pristine Ni(111), O atom (in CO; bonded to C) of reacted Mo(CO)6 (split into C5MoO5 (on Ni) and CO (on Ni)), coverage = 1.20/nm2; r²SCAN+rVV10 (remark: other products may be lower); bond length d(O-C): 1.18 Å; Δz above the uppermost heavy atom of the adsorbate-free surface: 2.5 Å